Calculated properties

compound, system, theory, remark, final-state (screening) part of the Zn 2p3/2 shift (relative to the substrate's own line) [eV]
"hydroxylated wurtzite ZnO(0001), with 5.6 bridging OH per nm²", "surface Zn atom (bonded to 4 O; 1.3 Å below the adsorbate-free surface's top heavy atom; one of 2 alike) beside the adsorbed product of the step O-ZnMe* + H2O → O-Zn(OH)* + CH4 (earlier: ZnMe2 binds at O-H and loses Me as CH4), coverage 0.92 per nm²", r²SCAN ΔSCF on r²SCAN+rVV10 geometries, "its lab check passed, but had no case like this; the slab has an unscreened polarization field; the product may have lower forms", 0.02